Relaxed structures from a DFT study of an O vacancy near the interface of Al2O3 on As-terminated In0.5Ga0.5As(001)

They can include metastable forms and reference structures, such as a clean host or a free molecule. Learned potentials proposed many of the starting structures, and made any amorphous part.

A periodic cell (Al58As56Ga24H4In24O80, charge +2), relaxed in r2SCAN:
246
Lattice="11.849 0 0 0 11.7451 0 -0.5169 -0.4714 31.2563" pbc="T T T"
As 7.942 2.107 0.221
As 4.135 4.749 0.243
As 8.092 7.803 0.205
As 0.7 0.87 0.313
As 10.738 5.061 0.393
H 5.254 5.775 0.354
As 0.769 6.71 0.505
As 9.57 9.771 0.584
In 5.847 8.946 1.438
Ga 2.663 0.002 1.502
Ga 8.527 0.114 1.722
In 5.778 3.043 1.707
In 11.74 2.979 1.652
Ga 9.003 6.088 1.839
Ga 2.643 5.834 1.897
In 11.644 8.752 1.891
As 4.118 1.455 2.994
As 4.182 7.448 2.995
As 10.074 1.505 3.105
As 7.437 4.545 3.08
As 1.498 10.267 3.126
As 7.275 10.305 3.186
As 1.448 4.274 3.317
As 10.145 7.396 3.509
In 5.666 0.038 4.63
In 11.684 0.011 4.585
Ga 8.703 2.951 4.598
In 5.75 5.949 4.563
Ga 2.845 8.812 4.622
Ga 2.878 2.867 4.687
In 11.737 5.782 4.808
Ga 8.677 8.884 4.765
As 1.461 1.414 6.102
As 7.33 1.484 6.058
As 4.229 4.4 6.068
As 1.502 7.345 6.116
As 7.305 7.361 6.132
As 4.153 10.268 6.122
As 10.113 10.322 6.129
As 10.047 4.338 6.155
Ga 2.785 -0.047 7.618
Ga 8.714 0.024 7.564
In 5.776 2.928 7.608
In 11.699 2.875 7.6
Ga 2.83 5.836 7.564
Ga 8.684 5.858 7.59
In 5.737 8.811 7.648
In 11.696 8.787 7.599
As 1.449 4.382 9.024
As 10.073 7.307 9.044
As 7.378 10.29 9.048
As 4.176 1.425 9.055
As 10.085 1.423 9.052
As 7.351 4.397 9.083
As 4.158 7.274 9.055
As 1.438 10.235 9.087
Ga 2.799 2.9 10.508
Ga 8.739 2.906 10.51
In 11.647 5.795 10.521
Ga 2.788 8.708 10.535
Ga 8.719 8.796 10.538
In 5.782 -0.031 10.573
In 11.669 -0.049 10.552
In 5.718 5.823 10.581
As 1.411 1.468 11.968
As 7.39 1.483 12.007
As 4.144 4.312 12.046
As 10.102 4.289 12.023
As 1.385 7.249 11.987
As 7.337 7.307 11.988
As 4.212 10.136 11.96
As 10.101 10.23 12.036
Ga 2.81 -0.089 13.282
Ga 8.677 5.778 13.396
Ga 8.773 0.038 13.475
Ga 2.687 5.739 13.472
In -0.173 8.71 13.516
In -0.153 2.858 13.589
In 5.805 2.899 13.555
In 5.771 8.708 13.58
As 4.152 1.292 14.783
As 1.462 10.305 14.806
As 4.035 7.171 14.918
As 9.991 7.185 14.881
As 7.432 10.318 14.886
As 7.339 4.469 15.047
As 10.148 1.389 15.126
As 1.406 4.305 15.13
Ga 8.803 8.828 16.321
Ga 2.87 8.896 16.274
In 5.63 -0.175 16.363
Ga 2.797 2.574 16.399
Ga 8.711 2.961 16.455
In 11.537 5.814 16.498
In -0.069 -0.193 16.601
In 5.532 5.761 16.57
As 0.78 8.008 17.494
As 6.611 7.994 17.529
H 8.438 0.339 17.712
As 7.332 1.378 17.743
As 2.14 0.629 17.785
As 4.576 3.541 17.755
As 10.67 9.504 17.928
As 4.699 9.627 17.88
As 9.999 4.488 18.243
H 1.121 7.736 18.946
Al 2.998 3.912 19.436
O 1.391 4.604 19.769
O 6.869 5.847 19.84
O 9.554 11.435 19.765
Al -0.179 3.672 19.856
Al 6.906 7.787 19.928
O -0.022 1.879 19.991
Al 8.628 5.657 19.979
Al 1.565 0.985 20.099
Al 7.439 1.687 20.17
O 6.906 9.545 20.26
O 4.451 0.288 20.358
O 8.769 7.428 20.419
Al 10.372 0.977 20.508
O 9.108 2.265 20.532
O 3.801 5.102 20.594
Al 8.289 10.608 20.559
Al 5.574 10.756 20.632
O 2.729 2.464 20.71
O 6.074 2.739 20.723
Al 4.486 1.902 20.783
O 7.076 0.119 20.943
Al 5.462 5.682 20.888
Al 2.11 5.788 21.058
O 5.434 7.447 21.109
O 1.165 -0.192 21.317
O 2.614 7.463 21.452
O 11.125 3.792 21.588
O 8.725 4.895 21.614
O 0.365 6.342 21.611
Al 9.848 8.183 21.672
O -0.306 8.832 21.899
O 9.12 9.804 21.91
Al 9.313 3.254 22.013
Al 4.131 8.25 22.031
O 4.696 9.973 22.059
O 10.492 0.657 22.291
O 6.222 5.063 22.43
Al 0.66 10.333 22.403
O 4.402 2.569 22.537
Al 6.16 3.266 22.478
O 1.951 4.691 22.515
Al 1.07 7.771 22.455
Al 2.682 3.112 22.644
Al 0.148 4.933 22.612
O 7.771 2.491 22.669
Al 7.918 5.841 22.926
O 9.306 7.093 23.004
O 1.903 9.316 23.132
Al 9.733 10.789 23.238
Al 11.411 1.773 23.333
O 1.252 2.326 23.308
Al 4.758 10.888 23.633
O 10.081 2.908 23.669
O 4.101 7.662 23.748
O 5.858 0.654 23.784
O 11.413 10.686 23.854
O 8.44 -0.065 24.014
Al 7.447 1.39 24.008
O 1.285 7.139 24.136
O 3.501 0.431 24.209
O 7.104 7.018 24.201
O 11.408 5.092 24.295
Al 4.605 1.864 24.441
O 6.096 3.054 24.352
O 8.3 4.787 24.403
O 6.081 9.918 24.442
Al 8.815 7.655 24.626
Al 2.582 8.458 24.614
O 9.039 9.379 24.585
O 3.225 3.225 24.65
Al 5.423 7.111 24.755
Al 9.944 4.208 24.873
O -0.035 1.378 25.049
O 3.741 9.904 24.965
Al 7.672 10.373 24.985
Al 6.696 4.513 25.141
Al 1.547 2.361 25.186
O 5.16 5.407 25.305
Al 0.871 5.844 25.331
Al -0.113 -0.322 25.41
Al 2.99 -0.358 25.774
O 7.894 1.551 25.813
Al 3.648 4.533 25.818
O 2.57 5.856 26.023
O 9.545 6.91 25.984
O 1.33 10.687 26.037
O 1.007 3.781 26.13
Al 5.26 9.771 26.089
O 4.905 1.833 26.31
O 5.348 7.979 26.304
O 2.4 1.27 26.353
O 9.874 3.356 26.424
O 2.222 8.359 26.385
O 10.348 -0.05 26.508
Al 9.527 1.565 26.575
O 7.051 10.246 26.644
Al 6.54 2.179 26.761
O 6.829 3.935 26.779
O 0.296 6.588 26.86
O 4.252 10.924 27.144
Al 10.62 7.45 27.221
O 11.203 9.155 27.378
Al 1.173 9.464 27.394
O 3.507 3.803 27.498
Al 2.057 6.871 27.482
Al 3.495 1.947 27.579
Al 1.107 3.754 27.89
Al 5.371 7.455 27.983
Al 10.658 10.744 28.013
Al 9.709 3.612 28.246
O 8.309 8.352 28.344
Al 7.712 9.941 28.269
O 9.373 1.846 28.356
O 6.837 1.866 28.437
Al 6.791 4.619 28.398
O 6.64 6.356 28.39
O 0.494 11.15 28.476
O 1.726 2.223 28.613
O 11.353 4.064 28.638
O 3.845 6.627 28.564
O 1.688 5.305 28.692
O 1.788 8.327 28.726
O 4.894 8.972 28.743
O 9.084 11.029 28.727
O 8.492 4.756 28.808
O 10.309 6.689 28.818
Al 4.865 11.004 28.896
O 4.324 1.148 29.002
Al 3.616 4.832 29.051
Al 8.433 6.749 29.056
O 6.637 11.08 29.114
Al 8.021 0.724 29.227
O 5.401 3.947 29.245
Al 1.019 0.821 29.417
Al -0.209 5.643 29.465
Al 3.341 8.463 29.527
Al 5.615 2.19 29.728
H 9.541 9.449 30.426
As 3.769 10.149 31.186

A periodic cell (Al58As56Ga24H4In24O80, charge +2), relaxed in r2SCAN:
246
Lattice="11.849 0 0 0 11.7451 0 -0.5169 -0.4714 31.2563" pbc="T T T"
As 8.036 2.138 0.204
As 4.191 4.809 0.215
As 0.696 0.86 0.254
As 0.743 6.743 0.298
H 5.3 5.831 0.418
As 8.024 7.91 0.373
As 10.732 5.122 0.711
As 9.604 9.813 0.666
Ga 2.658 -0.021 1.469
In 5.741 9.086 1.513
Ga 8.527 0.165 1.722
In 11.809 2.893 1.702
In 5.737 3.096 1.661
Ga 2.593 5.9 1.781
In 11.724 8.669 1.862
Ga 8.906 6.17 1.997
As 4.105 1.475 2.962
As 4.132 7.478 2.985
As 10.063 1.526 3.141
As 7.39 4.54 3.114
As 1.469 10.291 3.121
As 7.269 10.38 3.213
As 1.459 4.343 3.281
As 10.149 7.486 3.563
In 11.676 0.025 4.6
In 5.638 0.096 4.641
Ga 8.698 2.982 4.63
In 5.702 5.989 4.56
Ga 2.825 8.849 4.618
Ga 2.869 2.902 4.653
In 11.725 5.808 4.806
Ga 8.654 8.951 4.8
As 1.457 1.451 6.088
As 7.312 1.522 6.077
As 4.202 4.429 6.066
As 1.486 7.376 6.117
As 7.282 7.391 6.125
As 4.138 10.3 6.122
As 10.042 4.372 6.167
As 10.1 10.367 6.162
Ga 2.775 -0.011 7.613
Ga 8.696 0.065 7.585
In 11.696 2.899 7.6
In 5.756 2.97 7.614
Ga 2.809 5.865 7.565
Ga 8.667 5.894 7.591
In 5.72 8.842 7.647
In 11.683 8.811 7.607
As 1.436 4.409 9.028
As 10.056 7.335 9.048
As 4.163 1.456 9.057
As 10.077 1.459 9.06
As 7.338 4.432 9.085
As 4.144 7.302 9.053
As 1.428 10.267 9.083
As 7.363 10.316 9.053
Ga 2.787 2.928 10.511
Ga 8.727 2.938 10.513
In 11.631 5.821 10.522
Ga 2.775 8.738 10.53
Ga 8.706 8.824 10.541
In 5.767 -0.003 10.574
In 11.656 -0.024 10.552
In 5.704 5.855 10.582
As 1.399 1.491 11.968
As 7.382 1.507 12.005
As 4.134 4.339 12.044
As 10.089 4.317 12.027
As 1.372 7.277 11.982
As 7.326 7.333 11.991
As 4.201 10.159 11.958
As 10.091 10.253 12.037
Ga 2.797 -0.069 13.278
Ga 8.664 5.803 13.399
Ga 8.763 0.059 13.473
Ga 2.675 5.768 13.464
In -0.183 8.733 13.518
In -0.167 2.877 13.586
In 5.797 2.923 13.551
In 5.761 8.735 13.579
As 4.144 1.311 14.771
As 1.457 10.323 14.807
As 4.025 7.196 14.912
As 9.982 7.206 14.884
As 7.424 10.339 14.888
As 7.328 4.489 15.046
As 10.139 1.404 15.124
As 1.397 4.329 15.116
Ga 8.798 8.85 16.324
Ga 2.863 8.912 16.278
In 5.617 -0.153 16.358
Ga 2.795 2.609 16.378
Ga 8.7 2.975 16.447
In 11.532 5.828 16.492
In -0.073 -0.174 16.599
In 5.514 5.778 16.563
As 0.777 8.018 17.492
As 6.604 8.004 17.52
H 8.415 0.36 17.705
As 7.309 1.401 17.732
As 4.573 3.555 17.739
As 2.143 0.661 17.767
As 10.673 9.519 17.932
As 4.703 9.643 17.882
As 10.006 4.475 18.224
H 1.122 7.743 18.943
Al 3.002 3.852 19.447
O 9.528 11.421 19.732
Al -0.175 3.638 19.833
O 1.398 4.553 19.767
O 6.858 5.819 19.811
Al 8.619 5.634 19.946
Al 6.893 7.758 19.915
O -0.031 1.844 19.974
Al 1.566 0.961 20.087
Al 7.401 1.674 20.163
O 6.892 9.509 20.264
O 4.411 0.244 20.381
O 8.761 7.398 20.394
Al 10.353 0.955 20.478
O 9.087 2.241 20.493
Al 8.27 10.586 20.529
O 3.8 5.04 20.613
Al 5.543 10.71 20.611
O 6.018 2.707 20.727
Al 4.451 1.843 20.849
O 2.706 2.409 20.755
O 7.047 0.092 20.907
Al 5.457 5.646 20.87
Al 2.116 5.715 21.073
O 5.425 7.41 21.096
O 1.186 -0.229 21.295
O 2.624 7.39 21.473
O 11.112 3.764 21.558
O 8.724 4.885 21.585
O 0.372 6.294 21.59
Al 9.859 8.151 21.627
O 9.137 9.771 21.849
O -0.291 8.79 21.865
Al 9.302 3.239 21.958
Al 4.134 8.198 22.046
O 4.675 9.928 22.051
O 10.49 0.624 22.259
O 6.227 5.046 22.408
Al 1.069 7.717 22.445
Al 0.685 10.283 22.359
Al 6.141 3.26 22.473
O 1.907 4.591 22.524
O 4.385 2.527 22.585
O 7.752 2.482 22.613
Al 0.122 4.899 22.593
Al 2.647 3.029 22.746
Al 7.922 5.84 22.896
O 9.341 7.072 22.98
O 1.903 9.26 23.122
Al 9.737 10.742 23.188
Al 11.353 1.702 23.374
O 1.209 2.219 23.475
O 10.049 2.872 23.61
Al 4.742 10.841 23.626
O 5.875 0.608 23.772
O 4.111 7.628 23.772
O 11.439 10.675 23.795
O 8.434 -0.082 23.904
Al 7.459 1.378 23.953
O 1.256 7.075 24.12
O 3.516 0.398 24.219
O 7.128 7.032 24.15
O 6.123 3.039 24.348
O 11.406 5.034 24.285
O 8.318 4.795 24.373
O 6.048 9.842 24.414
Al 4.64 1.821 24.454
O 9.017 9.394 24.508
Al 8.823 7.67 24.582
Al 2.566 8.394 24.611
O 3.22 3.213 24.681
Al 9.933 4.164 24.807
Al 5.469 7.138 24.78
Al 7.634 10.389 24.89
O 3.711 9.859 24.983
Al 6.733 4.503 25.143
O -0.311 1.339 25.182
Al 1.525 2.4 25.307
O 5.221 5.415 25.281
Al 0.875 5.773 25.334
Al -0.139 11.305 25.394
O 8.003 1.526 25.72
Al 2.979 -0.371 25.779
Al 3.715 4.56 25.804
O 2.592 5.855 25.976
O 9.503 7.027 26.013
Al 5.228 9.762 26.099
O 1.321 10.671 26.056
O 1.001 3.811 26.232
Al 9.744 1.405 26.302
O 5.02 1.762 26.286
O 9.944 3.27 26.31
O 5.46 7.979 26.349
O 2.114 8.301 26.348
O 10.273 -0.35 26.42
O 2.416 1.278 26.375
O 7.015 10.411 26.552
Al 6.669 2.158 26.706
O 6.98 3.921 26.76
O 0.252 6.457 26.897
O 4.212 10.975 27.114
Al 10.625 7.356 27.264
O 3.794 3.801 27.431
Al 1.191 9.422 27.431
Al 3.608 1.99 27.524
Al 1.992 6.812 27.477
O 11.222 9.044 27.523
Al 1.118 3.919 28.034
Al 10.644 10.681 28.018
Al 9.862 3.315 28.062
Al 5.763 7.609 28.089
O 9.604 1.585 28.159
Al 7.542 10.149 28.193
O 7.028 1.973 28.408
O 6.866 6.187 28.443
O 7.453 8.476 28.426
Al 7.051 4.456 28.452
O 0.462 11.176 28.451
O 1.71 2.314 28.616
O 2.088 5.31 28.575
O 11.301 4.119 28.684
O 1.907 8.272 28.7
O 4.915 9.132 28.659
O 9.052 10.903 28.742
O 4.243 6.721 28.791
O 9.86 6.794 28.834
O 8.766 4.345 28.941
Al 4.818 11.055 28.876
O 4.388 1.21 28.969
Al 3.863 4.899 28.988
O 6.588 11.291 29.074
Al 8.141 0.753 29.2
O 5.576 3.935 29.29
Al 8.151 7.132 29.262
Al 0.998 0.884 29.352
Al 3.501 8.343 29.448
Al 5.732 2.176 29.692
Al 10.329 5.265 29.689
H 9.472 9.469 30.47
As 3.725 10.131 31.127

A periodic cell (Al58As56Ga24H4In24O80, charge +2), relaxed in r2SCAN:
246
Lattice="11.849 0 0 0 11.7451 0 -0.5169 -0.4714 31.2563" pbc="T T T"
As 4.344 10.809 0.014
As 7.936 2.104 0.208
As 4.13 4.756 0.211
As 8.094 7.823 0.207
As 0.666 0.885 0.33
H 5.237 5.795 0.317
As 10.686 5.048 0.391
As 0.728 6.681 0.476
As 9.57 9.788 0.591
In 5.841 8.935 1.445
Ga 2.633 0.099 1.55
Ga 8.517 0.121 1.725
In 11.699 2.995 1.668
In 5.77 3.073 1.69
Ga 2.616 5.828 1.864
Ga 8.996 6.098 1.853
In 11.653 8.75 1.869
As 4.118 1.508 3.024
As 4.154 7.445 2.978
As 10.054 1.507 3.119
As 7.426 4.558 3.084
As 1.493 10.279 3.117
As 7.257 10.318 3.187
As 1.434 4.284 3.315
As 10.144 7.421 3.507
In 11.677 0.014 4.585
In 5.655 0.053 4.637
Ga 8.689 2.963 4.605
In 5.735 5.962 4.557
Ga 2.835 8.823 4.616
Ga 2.866 2.901 4.705
In 11.728 5.798 4.804
Ga 8.669 8.901 4.764
As 1.452 1.425 6.101
As 7.318 1.497 6.065
As 4.22 4.426 6.081
As 1.493 7.359 6.115
As 7.296 7.372 6.124
As 4.142 10.277 6.12
As 10.103 10.336 6.134
As 10.04 4.351 6.153
Ga 2.775 -0.035 7.617
Ga 8.705 0.038 7.569
In 5.766 2.943 7.613
In 11.691 2.887 7.599
Ga 2.82 5.856 7.571
Ga 8.675 5.87 7.587
In 5.731 8.823 7.646
In 11.687 8.799 7.6
As 1.441 4.393 9.023
As 10.064 7.317 9.042
As 7.371 10.3 9.048
As 4.167 1.435 9.055
As 10.079 1.436 9.054
As 7.345 4.41 9.083
As 4.153 7.29 9.058
As 1.431 10.246 9.086
Ga 2.792 2.912 10.508
Ga 8.733 2.918 10.511
In 11.639 5.806 10.52
Ga 2.781 8.722 10.536
Ga 8.713 8.807 10.537
In 5.775 -0.02 10.573
In 11.662 -0.038 10.553
In 5.712 5.836 10.582
As 1.406 1.479 11.968
As 7.385 1.493 12.005
As 4.139 4.322 12.044
As 10.097 4.3 12.023
As 1.379 7.26 11.985
As 7.332 7.317 11.989
As 4.208 10.147 11.96
As 10.095 10.239 12.034
Ga 2.806 -0.079 13.281
Ga 8.673 5.787 13.396
Ga 8.768 0.047 13.473
Ga 2.682 5.75 13.47
In -0.178 8.72 13.515
In -0.157 2.868 13.589
In 5.801 2.909 13.554
In 5.766 8.719 13.58
As 4.151 1.301 14.78
As 1.459 10.313 14.804
As 4.031 7.18 14.915
As 9.988 7.193 14.88
As 7.429 10.328 14.886
As 7.336 4.477 15.045
As 10.145 1.397 15.123
As 1.403 4.315 15.127
Ga 8.8 8.836 16.32
Ga 2.868 8.905 16.273
In 5.626 -0.167 16.364
Ga 2.795 2.585 16.394
Ga 8.71 2.969 16.453
In 11.535 5.823 16.497
In -0.072 -0.184 16.598
In 5.528 5.768 16.566
As 0.778 8.017 17.491
As 6.609 7.998 17.525
H 8.436 0.347 17.707
As 7.33 1.387 17.74
As 4.576 3.549 17.749
As 2.137 0.639 17.777
As 10.669 9.513 17.926
As 4.699 9.632 17.88
As 10.001 4.492 18.239
H 1.12 7.744 18.943
Al 3.001 3.91 19.436
O 1.395 4.604 19.77
O 6.87 5.845 19.835
O 9.555 11.439 19.757
Al -0.177 3.678 19.855
Al 6.909 7.784 19.923
O -0.022 1.886 19.986
Al 8.63 5.655 19.976
Al 1.566 0.996 20.091
Al 7.442 1.688 20.169
O 6.91 9.543 20.252
O 4.454 0.286 20.355
O 8.773 7.426 20.41
Al 10.374 0.979 20.502
O 9.111 2.267 20.532
Al 8.293 10.607 20.55
O 3.806 5.098 20.594
Al 5.578 10.754 20.623
O 2.733 2.463 20.704
O 6.076 2.735 20.723
Al 4.486 1.898 20.785
O 7.08 0.118 20.936
Al 5.466 5.678 20.887
Al 2.116 5.782 21.06
O 5.439 7.444 21.108
O 1.161 -0.184 21.302
O 2.621 7.458 21.445
O 11.127 3.798 21.586
O 8.724 4.894 21.61
O 0.373 6.338 21.615
Al 9.849 8.18 21.664
O -0.3 8.835 21.873
O 9.121 9.801 21.9
Al 9.318 3.257 22.014
Al 4.136 8.248 22.028
O 4.707 9.968 22.052
O 10.492 0.651 22.286
O 6.224 5.058 22.429
Al 1.075 7.784 22.43
Al 0.666 10.336 22.385
O 4.404 2.564 22.535
Al 6.162 3.26 22.478
O 1.96 4.691 22.521
Al 0.157 4.927 22.616
O 7.777 2.49 22.669
Al 2.684 3.109 22.663
Al 7.918 5.835 22.925
O 9.301 7.091 22.996
O 1.927 9.331 23.101
Al 9.741 10.787 23.221
Al 11.411 1.765 23.329
O 1.247 2.322 23.303
Al 4.769 10.885 23.621
O 10.093 2.912 23.67
O 4.102 7.658 23.747
O 5.866 0.651 23.766
O 11.416 10.661 23.839
O 8.45 -0.073 24.009
Al 7.456 1.382 24.001
O 1.252 7.2 24.128
O 3.508 0.414 24.2
O 7.103 7.005 24.213
O 11.415 5.101 24.301
Al 4.609 1.85 24.434
O 6.093 3.051 24.351
O 8.301 4.78 24.4
O 6.093 9.921 24.436
O 3.219 3.195 24.643
Al 8.821 7.643 24.624
Al 2.587 8.468 24.601
O 9.049 9.366 24.582
Al 5.418 7.107 24.766
Al 9.949 4.21 24.88
O -0.034 1.335 25.028
O 3.755 9.894 24.96
Al 7.688 10.363 24.978
Al 6.687 4.515 25.132
Al 1.538 2.325 25.191
O 5.142 5.4 25.3
Al 0.83 5.932 25.318
Al -0.114 -0.358 25.401
Al 2.995 -0.383 25.763
O 7.902 1.549 25.801
Al 3.626 4.515 25.8
O 2.508 5.804 25.961
O 9.577 6.887 25.965
O 1.334 10.641 26.022
Al 5.281 9.764 26.078
O 0.967 3.682 26.162
O 2.399 1.223 26.35
O 4.913 1.799 26.296
O 5.359 7.985 26.315
O 9.865 3.354 26.428
O 2.263 8.321 26.385
O 10.356 -0.06 26.509
Al 9.534 1.56 26.572
O 7.073 10.229 26.638
Al 6.544 2.177 26.745
O 6.82 3.937 26.773
O 0.305 6.618 26.887
O 4.273 10.896 27.147
Al 10.597 7.457 27.241
O 11.214 9.152 27.377
Al 1.183 9.409 27.366
O 3.492 3.746 27.461
Al 2.131 6.82 27.48
Al 3.495 1.912 27.561
Al 1.088 3.696 27.898
Al 5.286 7.419 27.988
Al 10.68 10.743 28.016
Al 9.698 3.608 28.252
O 3.849 6.432 28.318
O 8.412 8.34 28.304
Al 7.753 9.913 28.252
O 6.841 1.819 28.412
O 9.373 1.837 28.354
Al 6.778 4.657 28.377
O 6.633 6.396 28.412
O 0.507 11.144 28.488
O 1.745 2.188 28.633
O 11.343 4.03 28.662
O 1.664 5.264 28.683
O 1.819 8.327 28.743
O 9.102 11.019 28.727
O 8.479 4.766 28.792
O 10.323 6.66 28.823
O 4.805 8.908 28.809
Al 4.89 11.033 28.884
O 4.344 1.136 28.986
Al 3.632 4.765 28.992
Al 8.444 6.747 29.058
O 6.654 11.025 29.11
Al 8.035 0.707 29.217
O 5.409 3.925 29.214
Al 1.018 0.805 29.44
Al -0.152 5.637 29.406
Al 3.241 8.758 29.641
Al 5.639 2.18 29.706
H 9.524 9.479 30.43

A periodic cell (Al58As56Ga24H4In24O80), relaxed in r2SCAN:
246
Lattice="11.849 0 0 0 11.7451 0 -0.5169 -0.4714 31.2563" pbc="T T T"
As 0.952 0.762 0.223
As 7.958 2.075 0.231
As 4.131 4.69 0.207
As 4.526 10.656 0.225
As 8.126 7.751 0.261
As 10.676 4.897 0.406
H 5.226 5.736 0.357
As 0.694 6.552 0.457
As 9.602 9.722 0.615
In -0.022 2.807 1.54
In 5.848 8.831 1.537
Ga 2.782 11.697 1.58
Ga 8.537 0.038 1.742
In 5.773 2.986 1.685
Ga 2.612 5.729 1.867
Ga 9.043 6 1.874
In 11.709 8.663 1.851
As 4.163 7.314 3.039
As 4.161 1.442 3.097
As 10.12 1.432 3.083
As 7.437 4.473 3.095
As 1.536 10.18 3.15
As 7.319 10.212 3.247
As 1.433 4.164 3.304
As 10.188 7.356 3.516
In 5.711 -0.026 4.649
Ga 8.738 2.881 4.573
In 5.753 5.858 4.583
Ga 2.847 8.718 4.64
In 11.707 11.666 4.564
Ga 2.9 2.842 4.719
In 11.757 5.709 4.78
Ga 8.728 8.836 4.793
As 1.47 1.35 6.103
As 7.37 1.427 6.078
As 4.238 4.352 6.131
As 1.507 7.257 6.146
As 7.326 7.296 6.134
As 4.166 10.204 6.13
As 10.061 4.283 6.153
As 10.152 10.271 6.171
Ga 2.798 -0.104 7.612
Ga 8.741 -0.025 7.579
In 11.712 2.817 7.584
In 5.801 2.861 7.615
Ga 2.841 5.785 7.599
Ga 8.697 5.802 7.586
In 11.72 8.721 7.61
In 5.758 8.755 7.638
As 1.45 4.321 9.041
As 4.184 1.371 9.066
As 10.102 1.386 9.07
As 7.363 4.347 9.095
As 4.173 7.239 9.075
As 10.078 7.256 9.056
As 1.454 10.183 9.101
As 7.388 10.239 9.057
Ga 2.808 2.851 10.512
Ga 8.751 2.867 10.517
In 11.653 5.745 10.521
Ga 2.804 8.672 10.546
Ga 8.726 8.752 10.539
In -0.165 -0.092 10.551
In 5.792 -0.079 10.573
In 5.731 5.78 10.582
As 1.415 1.429 11.981
As 7.394 1.447 12.011
As 4.147 4.276 12.049
As 10.104 4.255 12.038
As 1.388 7.208 11.988
As 7.34 7.271 11.999
As 4.219 10.105 11.977
As 10.103 10.198 12.038
Ga 2.816 -0.118 13.292
Ga 8.68 5.747 13.403
Ga 8.778 0.01 13.476
Ga 2.688 5.704 13.471
In -0.17 8.678 13.505
In -0.15 2.825 13.595
In 5.811 2.869 13.554
In 5.777 8.68 13.586
As 4.154 1.275 14.789
As 1.451 10.279 14.802
As 4.029 7.147 14.914
As 9.989 7.167 14.879
As 7.434 10.301 14.892
As 10.14 1.369 15.137
As 1.402 4.281 15.135
As 7.334 4.448 15.051
Ga 8.799 8.806 16.321
Ga 2.867 8.881 16.261
In 5.633 -0.185 16.369
Ga 2.792 2.552 16.405
Ga 8.704 2.949 16.467
In 11.534 5.8 16.497
In -0.075 -0.213 16.6
In 5.523 5.744 16.57
As 0.775 7.993 17.494
As 6.598 7.986 17.518
H 8.423 0.345 17.735
As 2.125 0.609 17.782
As 7.316 1.383 17.764
As 4.555 3.547 17.757
As 10.665 9.487 17.928
As 4.68 9.614 17.862
As 9.981 4.509 18.246
H 1.115 7.72 18.947
Al 2.986 3.937 19.446
O 9.572 -0.267 19.749
O 1.381 4.644 19.764
O 6.852 5.881 19.833
Al -0.19 3.723 19.869
Al 6.893 7.823 19.921
O -0.03 1.934 19.973
Al 8.609 5.69 19.979
Al 1.551 1.035 20.085
Al 7.433 1.728 20.198
O 6.91 9.589 20.222
O 4.481 0.32 20.336
O 8.756 7.462 20.405
Al 10.372 1.025 20.506
O 9.105 2.312 20.525
Al 8.303 10.645 20.533
O 3.791 5.141 20.58
O 2.721 2.478 20.651
O 6.057 2.768 20.719
Al 5.595 10.796 20.651
Al 4.463 1.93 20.789
Al 5.446 5.724 20.886
O 7.097 0.149 20.953
Al 2.1 5.818 21.06
O 5.422 7.491 21.099
O 1.132 -0.151 21.284
O 2.605 7.493 21.437
O 11.114 3.845 21.592
O 8.707 4.931 21.607
O 0.358 6.37 21.622
Al 9.834 8.214 21.666
O -0.319 8.867 21.865
O 9.114 9.84 21.885
Al 9.307 3.297 22.021
Al 4.114 8.288 22.039
O 4.704 10.005 22.043
O 10.473 0.713 22.284
O 6.207 5.1 22.413
Al 1.058 7.822 22.433
Al 0.647 10.375 22.383
O 4.377 2.618 22.517
Al 6.143 3.3 22.473
O 1.951 4.732 22.516
O 7.763 2.523 22.649
Al 0.149 4.964 22.638
Al 2.68 3.171 22.761
Al 7.894 5.872 22.927
O 9.275 7.126 22.99
O 1.912 9.365 23.078
Al 9.718 10.816 23.227
O 1.213 2.374 23.319
Al 11.381 1.808 23.355
Al 4.761 10.93 23.616
O 5.856 0.706 23.744
O 10.072 2.97 23.678
O 4.076 7.684 23.742
O 11.396 10.712 23.822
O 8.437 -0.021 24.002
Al 7.439 1.435 24.007
O 1.21 7.256 24.135
O 3.506 0.459 24.156
O 7.075 7.043 24.213
O 6.08 3.107 24.322
O 11.414 5.134 24.324
Al 4.602 1.892 24.448
O 8.278 4.821 24.391
O 6.101 9.972 24.405
O 9.041 9.404 24.536
O 3.195 3.259 24.627
Al 8.797 7.682 24.623
Al 2.553 8.528 24.619
Al 5.384 7.147 24.785
Al 9.926 4.266 24.903
O 3.744 9.92 24.913
O -0.071 1.372 25.043
Al 7.692 10.407 24.97
Al 6.657 4.568 25.125
Al 1.498 2.354 25.219
O 5.107 5.438 25.278
Al -0.149 -0.328 25.41
Al 0.806 6.001 25.35
Al 3.001 -0.346 25.73
O 7.864 1.615 25.801
Al 3.592 4.568 25.823
O 2.475 5.861 25.961
O 9.559 6.912 25.951
Al 5.298 9.808 26.046
O 1.329 10.688 25.955
O 0.954 3.677 26.223
O 2.419 1.263 26.294
O 4.906 1.913 26.275
O 5.332 8.034 26.32
O 10.256 -0.035 26.447
O 9.829 3.407 26.441
O 2.215 8.391 26.392
Al 9.498 1.611 26.581
O 7.1 10.213 26.612
Al 6.524 2.261 26.769
O 6.797 4.025 26.771
O 0.278 6.625 26.937
O 4.405 11.079 26.954
Al 10.571 7.489 27.242
O 11.14 9.18 27.274
Al 1.138 9.535 27.408
O 3.493 3.787 27.457
Al 2.124 6.918 27.514
Al 3.468 1.959 27.561
Al 1.074 3.615 27.967
Al 5.183 7.544 28.04
Al 10.564 10.748 27.951
Al 9.664 3.65 28.286
O 3.82 6.453 28.263
Al 7.682 9.952 28.266
O 6.843 1.926 28.43
O 9.337 1.876 28.353
Al 6.73 4.775 28.368
O 6.568 6.513 28.446
O 8.392 8.397 28.354
O 0.365 11.116 28.365
O 1.81 2.098 28.606
O 11.321 4.053 28.672
O 1.665 5.23 28.706
O 4.655 9.094 28.714
O 9.031 11.055 28.724
O 8.439 4.843 28.777
O 10.307 6.698 28.831
O 1.724 8.351 28.754
Al 4.774 11.123 28.764
O 4.384 1.234 28.961
Al 3.595 4.818 28.979
O 6.57 11.103 29.042
Al 8.42 6.799 29.095
Al 7.974 0.738 29.205
O 5.398 4.011 29.224
Al 1.515 0.394 29.296
Al -0.112 5.686 29.325
Al 2.985 9.37 29.51
Al 5.633 2.268 29.717
H 9.517 9.436 30.444
